Formula  Symmetry  Case  Functional  Remark  Result  experimental value
InGaAlN3  Cc  -  PBE+D3(BJ)  doubtful: it includes the strain energy of another functional's geometry  formation energy from the elements -0.62 eV per atom  -
manganese(II) tetraborate (MnB4O7)  No. 31  -  r²SCAN  -  theoretical gap between occupied and unoccupied bands at the sampled k-points (may overestimate the band gap, reported as 0 below 0.1 eV) 3.98 eV  -
Pb2HfSnO6  No. 99  -  RPBE  doubtful: it includes the strain energy of another functional's geometry  formation energy from the elements -1.89 eV per atom  -
corundum-type dititanium trioxide  No. 167  -  GGA-PBE  -  ΔE relative to Pnma -25.96 meV/atom  -
gallium monoselenide (GaSe)  -  sheet, uniaxially strained by +1.5% along a shortest lattice vector, transverse dimensions unchanged  r²SCAN  -  lowest zone-center optical phonon frequency (negative if imaginary) 55.86 1/cm  -
PtSTe  No. 156  -  PBE+D3(BJ)  -  crystal density 9.761 g/cm^3; average nearest-neighbor distance ⟨dNN⟩ 2.543 Å; lattice constant a 3.836 Å; c-axis lattice parameter 4.736 Å; average Pt-site bond length (3 nearest neighbors) 2.498 Å  -
Cu2NiAg  No. 160  -  GGA-PBEsol  -  density of states within about 0.2 eV of the Fermi energy 0.540 states/eV per atom; ⟨vF⟩ 5.352 10⁵ m/s; Drude plasma energy ħω_p averaged over directions 6.037 eV; intraband plasma frequency ωp (E ∥ ab) 6.189 eV; Drude ħω_p (c-axis component) 5.722 eV; orientation-averaged ρλ product 8.054 10⁻¹⁶ Ω m²  -
Zr4Al3  No. 191  -  r²SCAN  -  lattice constant a 5.439 Å; c-axis lattice parameter 5.383 Å; crystal density 5.368 g/cm^3; average nearest-neighbor distance ⟨dNN⟩ 2.793 Å; minimum first-shell distance around Zr 2.580 Å; distance from Zr to its farthest first-shell neighbor 3.395 Å  a = 5.433, c = 5.39 Å (Z), density = 5.3 g/cm³
Co2PtNiSi4  No. 6  pressurized to 6 GPa  WC  -  theoretical band gap 0.00 eV  -
Sr2ScNbO6  No. 25  -  GGA-PBE  -  formation energy from the elements -3.07 eV per atom  -
Pb2ZrRuO6  No. 99  pressurized to 7.5 GPa  GGA-PBEsol  -  volume per atom 12.7 Å³/atom  -
Pt3Cd4  No. 12  -  GGA-PBE  -  volume per atom 21.1 Å³/atom  -